- Nb5N6 in P63/mcm, (10-10) in-plane biaxial strain of -1%: DFT (PBE) (remark: doubtful) N(E) within ~0.4 eV of EF 0.289 states/eV per atom
- La2Ru3Fe3Si4 in P2/m, -0.5% uniaxial strain along [010]: DFT (PBEsol) N(E) within ~0.4 eV of EF 0.850 states/eV per atom, spin polarisation near the Fermi level -41.84 %, largest local magnetic moment (spin contribution) 1.369 Bohr magnetons, uniaxial tensile stress (negative in compression) -0.854 GPa
- Mg2Cu in P6222, ε_[1-100] = -1%, uniaxial: DFT (PBEsol) N(E) within ~0.4 eV of EF 0.331 states/eV per atom, strain-induced change in total energy 0.512 meV atom⁻¹, uniaxial tensile stress (negative in compression) -0.746 GPa
- Sn2Si4C5Ge in Pm, +2.4% axial strain along [100] at fixed cross-section: DFT-LDA N(E) within ~0.4 eV of EF 0.104 states/eV per atom